DFT results

r²SCAN+rVV10 run on vitreous GeSe, reaction Ge-Se + HF → Ge-F + H-Se of one molecule with one Ge-Se bond, product of attack on a representative 2.4 Å Ge–Se bond, attacked Ge initially coordinated by 4 Se, leaving Se by 2 Ge at 98° to that bond (remark: a learned potential made the glass) finished: atoms-in-molecules (AIM) charge on the Ge undergoing attack = 1.31 e, Bader charge of the leaving selenium = -0.20 e, Bader charge q of the F from the incoming molecule = -0.75 e, Bader effective charge of the H atom that undergoes transfer = -0.02 e